| Crystal | Space group | Theory | Result |
|---|---|---|---|
| triclinic Y4FeSn | P-1, No. 2 | r2SCAN | mean Bader basin volume (Y) 21.7 Å³; mean Bader basin volume (Fe) 30.5 Å³; mean Bader basin volume (Sn) 47.6 Å³ |
| tetragonal Fe3NiPd12 | P4/mmm, No. 123 | r2SCAN | mean Bader basin volume (Fe) 10.7 Å³; mean Bader basin volume (Ni) 11.4 Å³; mean Bader basin volume (Pd) 15.5 Å³ |